According to r2SCAN, Ag14NiCo (space group Cmmm) (remark: doubtful: it includes the strain energy of another functional's geometry) has a formation energy referenced to the I4/mmm phases of NiAg7 and CoAg7 of 2.054 meV per atom.